With transition-state theory on rev-vdW-DF2//r2SCAN+rVV10 (no better than guessing on published processes), we obtain for the initial uptake of bis(ethylcyclopentadienyl)ruthenium after the inhibitor hexafluoroacetylacetone (enol) (100 Pa; a layer with a one-molecule gap in each cell wherever it stays) on bare Ru(0001) versus methylated amorphous SiO2 (a model of SiOCH), with 2.8 Si-CH3 and 1.4 OH per nm² (precursor at 10 Pa) (remark: this method missed its lab check on sticking probabilities; first steps on ideal surfaces, not a film's selectivity; one patch of a glass that a learned potential made; the slab may have a lower form; this approach missed its lab check on selectivity; uptake on Ru(0001) may be too high; uptake on SiOCH may be too high) a decadic logarithm of the uptake rate ratio r(Ru(0001))/r(SiOCH) at 250 °C of 17.8 and a decadic logarithm of the uptake rate ratio r(Ru(0001))/r(SiOCH) at 350 °C of 15.0.